beta-ZrF$_4$ (-111), ligand transfer F* + Ga(NMe2)3 → NMe2* + GaF(NMe2)2, which hands NMe2 to a top Zr atom (originally bonded to 6 F), cell area 1.80 nm² | HSE06-D3(BJ)//r2SCAN+rVV10 (remark: r2SCAN+rVV10 missed its lab check on barriers; a higher saddle may lie on the way; a lower path may exist) | barrier height measured from the adsorbed state 0.88 eV | E$_{TS}$ − E$_{separated}$ reactants -0.61 eV | reverse reaction barrier with the products still adsorbed 0.30 eV
otherwise unpassivated Ge(001)-(2×1), reaction CH2CH(CH3)2* → H* + CH2C(CH3)2(g) (β-hydride elimination; the group's β H atom goes to a surface Ge atom that is two bonds from its site) at the two atoms of one dimer (Ge-CH2CH(CH3)2 and Ge-H), surface supercell of 2.56 nm² | HSE06-D3(BJ)//r2SCAN+rVV10 (remark: not checked against measurements) | ΔE‡ 1.61 eV | reverse activation barrier measured from the adsorbed final state 0.69 eV | ΔE‡_overall, largest rise from any state to a subsequent one, desorption step included 1.96 eV